DFT results

At the r2SCAN+rVV10 level, an MFM capacitor at V = 0 (film: Pca21 Hf0.5Zr0.5O2 (001), both electrodes: Rh (110)) (8 cation planes thick, ordered alloy, fcc Rh strained to fit the film, abrupt single-domain model, polarization counted from cubic fluorite, polarized from bottom to top, with one O moved from the film's outermost layer into the electrode at the bottom interface, one per 79 Å², neutral cell, planes counted from the interface that the polarization points away from) (remark: not checked against measurements; the moved atom left the layer that it was put in) shows a local cation–anion polar displacement normal to the interface at cation plane 2 of 0.31 Å, a local cation–anion polar displacement normal to the interface at cation plane 3 of 0.32 Å, a local cation–anion polar displacement normal to the interface at cation plane 4 of 0.32 Å, a local cation–anion polar displacement normal to the interface at cation plane 5 of 0.32 Å, a local cation–anion polar displacement normal to the interface at cation plane 6 of 0.33 Å and a local cation–anion polar displacement normal to the interface at cation plane 7 of 0.35 Å.

At the r2SCAN+rVV10 level, a shorted capacitor of wurtzite Al0.67Sc0.33N (0001) between Pt(111) electrodes (8 cation planes thick, ordered alloy with zigzag chains of the rarer cation, fcc Pt strained to fit the film, abrupt single-domain model, with 1/3 N removed for each outermost cation at its top interface, polarized away from the top interface, planes counted from the interface that the polarization points away from) (remark: not checked against measurements) shows a local cation–anion polar displacement normal to the interface at cation plane 2 of 0.51 Å, a local cation–anion polar displacement normal to the interface at cation plane 3 of 0.52 Å, a local cation–anion polar displacement normal to the interface at cation plane 4 of 0.53 Å, a local cation–anion polar displacement normal to the interface at cation plane 5 of 0.52 Å, a local cation–anion polar displacement normal to the interface at cation plane 6 of 0.52 Å and a local cation–anion polar displacement normal to the interface at cation plane 7 of 0.52 Å.

According to r2SCAN+rVV10, a (001)-oriented polar orthorhombic Hf0.5Zr0.5O2 film (space group Pca2_1) between two short-circuited RhAl(110) electrodes (8 cation planes thick, ordered alloy, CsCl-type RhAl strained to fit the film, abrupt single-domain model, polarization counted from cubic fluorite, polarized from bottom to top, with one O moved from the film's outermost layer into the electrode at the top interface, one per 79 Å², neutral cell, planes counted from the interface that the polarization points away from) (remark: not checked against measurements; an electrode reconstructed; the defect is spread over several sites) has a local cation–anion polar displacement normal to the interface at cation plane 2 of 0.29 Å, a local cation–anion polar displacement normal to the interface at cation plane 3 of 0.30 Å, a local cation–anion polar displacement normal to the interface at cation plane 4 of 0.31 Å, a local cation–anion polar displacement normal to the interface at cation plane 5 of 0.31 Å, a local cation–anion polar displacement normal to the interface at cation plane 6 of 0.32 Å and a local cation–anion polar displacement normal to the interface at cation plane 7 of 0.33 Å.

At the r2SCAN+rVV10 level, a shorted capacitor of polar (Pca21) HfO2 (001) between W(110) electrodes (6 cation planes thick, bcc W strained to fit the film, abrupt single-domain model, polarization counted from cubic fluorite, planes counted from the interface that the polarization points away from) (remark: not checked against measurements) shows a local cation–anion polar displacement normal to the interface at cation plane 2 of 0.30 Å, a local cation–anion polar displacement normal to the interface at cation plane 3 of 0.31 Å, a local cation–anion polar displacement normal to the interface at cation plane 4 of 0.32 Å and a local cation–anion polar displacement normal to the interface at cation plane 5 of 0.32 Å.

According to r2SCAN+rVV10, an MFM capacitor at V = 0 (film: Pca21 Hf0.5Zr0.5O2 (001), both electrodes: Mo (110)) (8 cation planes thick, ordered alloy, bcc Mo strained to fit the film, single domain, polarization counted from cubic fluorite, with Si in place of all the outermost cations at its top interface, polarized toward the top interface, planes counted from the interface that the polarization points away from) (remark: not checked against measurements; an interface reacted) has a local cation–anion polar displacement normal to the interface at cation plane 2 of 0.25 Å, a local cation–anion polar displacement normal to the interface at cation plane 3 of 0.26 Å, a local cation–anion polar displacement normal to the interface at cation plane 4 of 0.26 Å, a local cation–anion polar displacement normal to the interface at cation plane 5 of 0.27 Å, a local cation–anion polar displacement normal to the interface at cation plane 6 of 0.27 Å and a local cation–anion polar displacement normal to the interface at cation plane 7 of 0.29 Å.

At the r2SCAN+rVV10 level, a (001)-oriented polar orthorhombic ZrO2 film (space group Pca2_1) between two short-circuited CoAl(110) electrodes (8 cation planes thick, CsCl-type CoAl strained to fit the film, abrupt single-domain model, polarization counted from cubic fluorite, planes counted from the interface that the polarization points away from) (remark: not checked against measurements; the electrode is strained by up to 6.5%) shows a local cation–anion polar displacement normal to the interface at cation plane 2 of 0.34 Å, a local cation–anion polar displacement normal to the interface at cation plane 3 of 0.34 Å, a local cation–anion polar displacement normal to the interface at cation plane 4 of 0.34 Å, a local cation–anion polar displacement normal to the interface at cation plane 5 of 0.35 Å, a local cation–anion polar displacement normal to the interface at cation plane 6 of 0.36 Å and a local cation–anion polar displacement normal to the interface at cation plane 7 of 0.37 Å.

According to r2SCAN+rVV10, an MFM capacitor at V = 0 (film: Pca21 Hf0.5Zr0.5O2 (001), both electrodes: TiN (111) with Ti termination) (8 cation planes thick, ordered alloy, rock-salt TiN strained to fit the film, abrupt single-domain model, polarization counted from cubic fluorite, polarized from bottom to top, with one O vacancy between cation planes 3 and 4 from the bottom, on a site that is threefold in the bulk, one per 79 Å², neutral cell, planes counted from the interface that the polarization points away from) (remark: not checked against measurements; the film became distorted at an interface) has a local cation–anion polar displacement normal to the interface at cation plane 2 of 0.25 Å, a local cation–anion polar displacement normal to the interface at cation plane 3 of 0.26 Å, a local cation–anion polar displacement normal to the interface at cation plane 4 of 0.26 Å, a local cation–anion polar displacement normal to the interface at cation plane 5 of 0.26 Å, a local cation–anion polar displacement normal to the interface at cation plane 6 of 0.26 Å and a local cation–anion polar displacement normal to the interface at cation plane 7 of 0.18 Å.

According to r2SCAN+rVV10, a shorted capacitor of polar (Pca21) HfO2 (001) between B-ended TiB2(0001) electrodes (8 cation planes thick, AlB2-type TiB2 strained to fit the film, abrupt single-domain model, polarization counted from cubic fluorite, planes counted from the interface that the polarization points away from) (remark: not checked against measurements) has a local cation–anion polar displacement normal to the interface at cation plane 2 of 0.32 Å, a local cation–anion polar displacement normal to the interface at cation plane 3 of 0.33 Å, a local cation–anion polar displacement normal to the interface at cation plane 4 of 0.33 Å, a local cation–anion polar displacement normal to the interface at cation plane 5 of 0.34 Å, a local cation–anion polar displacement normal to the interface at cation plane 6 of 0.35 Å and a local cation–anion polar displacement normal to the interface at cation plane 7 of 0.33 Å.

At the r2SCAN+rVV10 level, a shorted MIM capacitor with a wurtzite AlN(0001) dielectric and W(110) electrodes (8 cation planes thick, bcc W strained to fit the film, abrupt single-domain model, polarized from bottom to top, with one N moved from the film's outermost layer into the electrode at the bottom interface, one per 42 Å², neutral cell, planes counted from the interface that the polarization points away from) (remark: not checked against measurements) shows a local cation–anion polar displacement normal to the interface at cation plane 2 of 0.59 Å, a local cation–anion polar displacement normal to the interface at cation plane 3 of 0.60 Å, a local cation–anion polar displacement normal to the interface at cation plane 4 of 0.60 Å, a local cation–anion polar displacement normal to the interface at cation plane 5 of 0.60 Å, a local cation–anion polar displacement normal to the interface at cation plane 6 of 0.60 Å and a local cation–anion polar displacement normal to the interface at cation plane 7 of 0.60 Å.

At the r2SCAN+rVV10 level, an MFM capacitor at V = 0 (film: Pca21 Hf0.5Zr0.5O2 (001), both electrodes: TaN (111) with Ta termination) (8 cation planes thick, ordered alloy, rock-salt TaN strained to fit the film, abrupt single-domain model, polarization counted from cubic fluorite, polarized from bottom to top, with one O vacancy in the outermost layer at the top interface, one per 79 Å², neutral cell, planes counted from the interface that the polarization points away from) (remark: not checked against measurements; an electrode reconstructed) shows a local cation–anion polar displacement normal to the interface at cation plane 2 of 0.30 Å, a local cation–anion polar displacement normal to the interface at cation plane 3 of 0.31 Å, a local cation–anion polar displacement normal to the interface at cation plane 4 of 0.32 Å, a local cation–anion polar displacement normal to the interface at cation plane 5 of 0.32 Å, a local cation–anion polar displacement normal to the interface at cation plane 6 of 0.33 Å and a local cation–anion polar displacement normal to the interface at cation plane 7 of 0.32 Å.

At the r2SCAN+rVV10 level, an MFM capacitor at V = 0 (film: Pca21 ZrO2 (001), both electrodes: W (110)) (8 cation planes thick, bcc W strained to fit the film, abrupt single-domain model, polarization counted from cubic fluorite, planes counted from the interface that the polarization points away from) (remark: not checked against measurements) shows a local cation–anion polar displacement normal to the interface at cation plane 2 of 0.28 Å, a local cation–anion polar displacement normal to the interface at cation plane 3 of 0.30 Å, a local cation–anion polar displacement normal to the interface at cation plane 4 of 0.30 Å, a local cation–anion polar displacement normal to the interface at cation plane 5 of 0.31 Å, a local cation–anion polar displacement normal to the interface at cation plane 6 of 0.31 Å and a local cation–anion polar displacement normal to the interface at cation plane 7 of 0.31 Å.